DFT results

HSE06 ΔSCF on r2SCAN+rVV10 geometries run on pristine monoclinic ZrO2(-111), surface Zr atom (bonded to 6 O, and to Cl of the adsorbate; 1.4 Å below the adsorbate-free surface's top heavy atom; one of 2 alike) beside reacted AlCl3 (split into AlCl2 (on O and Zr) and Cl (on Zr)), 0.75 nm⁻² coverage (remark: its lab check passed, but had no case like this; other products may be lower; less sure for a transition metal in a compound) finished: core-level Zr 3d5/2 binding-energy shift (relative to the substrate's own line) = 0.02 eV